ωB97M-V//ωB97X-D3(BJ) gives the gas-phase dissociative ionization e⁻ + GaBr2I → GaBr2 + I⁺ + 2 e⁻ (remark: not checked against measurements) a reaction threshold energy from thermochemistry at 0 K of 13.07 eV.

PBE0-D3(BJ)//ωB97X-D3(BJ) gives the gas-phase dissociative electron attachment e⁻ + MnOF → MnO⁻ + F (remark: not checked against measurements) a reaction threshold energy from thermochemistry at 0 K of 3.55 eV.

ωB97M-V//ωB97X-D3(BJ) gives the gas-phase dissociative ionization e⁻ + SnMe(OH)2 → Sn(OH)2⁺ + CH3 + 2 e⁻ (remark: not checked against measurements) a reaction threshold energy from thermochemistry at 0 K of 10.26 eV.

B2GP-PLYP-D3(BJ)//ωB97X-D3(BJ) predicts that the reaction CuCl(PH3)(g) + e⁻ → Cu(PH3)⁻(g, weakly bound fragment complex) + Cl(g) (remark: not checked against measurements) has a reaction threshold energy from thermochemistry at 0 K of 4.29 eV.

PBE0-D3(BJ)//ωB97X-D3(BJ) gives the gas-phase ion-pair formation e⁻ + Ir(EtCp)(CO) → Ir(EtCp)⁻ + CO⁺ + e⁻ (remark: not checked against measurements; a ground state's spin is unsure) a reaction threshold energy from thermochemistry at 0 K of 16.05 eV.

ωB97M-V//ωB97X-D3(BJ) gives the gas-phase DEA reaction LaBr2(NH2) + e⁻ → LaBr(NH2)⁻ + Br (remark: not checked against measurements) a reaction threshold energy from thermochemistry at 0 K of 3.79 eV.

PBE0-D3(BJ)//ωB97X-D3(BJ) predicts that the dipolar dissociation (DD) channel e⁻ + RuHCl → Cl⁻ + [RuH]⁺ + e⁻ (gas phase) (remark: not checked against measurements; a ground state's spin is unsure) has a reaction threshold energy from thermochemistry at 0 K of 8.24 eV.

ωB97M-V//ωB97X-D3(BJ) gives the gas-phase dissociative ionization e⁻ + Hf(EtCp)(NMe2)2 → Hf(EtCp)(NMe2) + NMe2⁺ + 2 e⁻ (remark: not checked against measurements; spin-contaminated; a ground state's spin is unsure; the ion is taken intact, though it has a lower isomer) a reaction threshold energy from thermochemistry at 0 K of 12.73 eV.

PBE0-D3(BJ)//ωB97X-D3(BJ) predicts that the gas-phase dissociative electron attachment e⁻ + c-Si6H12 → H11Si6 (SMILES [SiH]1[SiH2][SiH2][SiH2][SiH2][SiH2]1) + H⁻ (parent molecule: cyclohexasilane) (remark: not checked against measurements) has a reaction threshold energy from thermochemistry at 0 K of 2.84 eV.

CCSD(T)//ωB97X-D3(BJ) gives the gas-phase dissociative ionization e⁻ + iBu → iPr⁺ + CH2 + 2 e⁻ (parent molecule: isobutyl radical) (remark: not checked against measurements) a reaction threshold energy from thermochemistry at 0 K of 11.50 eV.

ωB97M-V//ωB97X-D3(BJ) predicts that I⁺ fragment ion production via e⁻ + VI3 → VI2 + I⁺ + 2e⁻ in the gas phase (remark: not checked against measurements; includes a large, rough spin-orbit shift) has a reaction threshold energy from thermochemistry at 0 K of 12.13 eV.

PBE0-D3(BJ)//ωB97X-D3(BJ) gives V(SiH3)2⁻ formation through loss of neutral SiH3 in DEA to gaseous V(SiH3)3 (remark: not checked against measurements) a reaction threshold energy from thermochemistry at 0 K of -0.40 eV.

r²SCAN-D4//ωB97X-D3(BJ) gives the gas-phase dissociative electron attachment e⁻ + RuOI2 → RuOI + I⁻ (remark: not checked against measurements; a ground state's spin is unsure) a reaction threshold energy from thermochemistry at 0 K of -0.46 eV.

ωB97M-V//ωB97X-D3(BJ) predicts that dissociative ionization of gaseous Si(NCO)2 by electron impact to give Si(NCO) + NCO⁺ + 2 e⁻ (remark: not checked against measurements) has a reaction threshold energy from thermochemistry at 0 K of 16.45 eV.

r²SCAN-D4//ωB97X-D3(BJ) predicts that the gas-phase dissociative electron attachment e⁻ + SbH2Ph → SbH2 + Ph⁻ (remark: not checked against measurements) has a reaction threshold energy from thermochemistry at 0 K of 1.70 eV.

r²SCAN-D4//ωB97X-D3(BJ) predicts that the gas-phase dissociative ionization e⁻ + CH3CO → CMe + O⁺ + 2 e⁻ (parent molecule: acetyl radical) (remark: not checked against measurements) has a reaction threshold energy from thermochemistry at 0 K of 21.63 eV.

ωB97M-V//ωB97X-D3(BJ) gives the gas-phase dissociative ionization e⁻ + InH(NMe3) → In(NMe3)⁺ + H + 2 e⁻ (remark: not checked against measurements) a reaction threshold energy from thermochemistry at 0 K of 7.39 eV.

ωB97M-V//ωB97X-D3(BJ) gives the gas-phase ion-pair formation e⁻ + HfCl4(OMe2) → HfCl4⁻ + Me2O⁺ + e⁻ (remark: not checked against measurements) a reaction threshold energy from thermochemistry at 0 K of 9.34 eV.

ωB97M-V//ωB97X-D3(BJ) predicts that the gas-phase dissociative electron attachment e⁻ + AlMe(SH) → Al(SH) + CH3⁻ (remark: not checked against measurements) has a reaction threshold energy from thermochemistry at 0 K of 1.53 eV.

CCSD(T)//ωB97X-D3(BJ) predicts that the gas-phase DEA reaction FeH(CO) + e⁻ → Fe(CO)⁻ + H (remark: not checked against measurements) has a reaction threshold energy from thermochemistry at 0 K of 2.03 eV.

B2GP-PLYP-D3(BJ)//ωB97X-D3(BJ) gives dissociative ionization of gaseous SbCl3(OH2) by electron impact to give SbCl3 + H2O⁺ + 2 e⁻ (remark: not checked against measurements) a reaction threshold energy from thermochemistry at 0 K of 12.77 eV.

CCSD(T)//ωB97X-D3(BJ) gives the gas-phase ion-pair formation e⁻ + SiHFCl2 → SiFCl2⁺ + H⁻ + e⁻ (remark: not checked against measurements) a reaction threshold energy from thermochemistry at 0 K of 11.45 eV.

CCSD(T)//ωB97X-D3(BJ) predicts that the gas-phase dissociative ionization e⁻ + AlH(SMe) → Al(SMe) + H⁺ + 2 e⁻ (remark: not checked against measurements) has a reaction threshold energy from thermochemistry at 0 K of 15.39 eV.

ωB97M-V//ωB97X-D3(BJ) predicts that the gas-phase dissociative ionization e⁻ + MoO(OH)2 → MoO(OH)⁺ + OH + 2 e⁻ (remark: not checked against measurements; a ground state's spin is unsure) has a reaction threshold energy from thermochemistry at 0 K of 12.25 eV.